Calculated properties

[r2SCAN+rVV10] CdHg2Te2S (space group Imm2, No. 44): modulus of rigidity (G) = 14 GPa, Young's modulus of elasticity = 38 GPa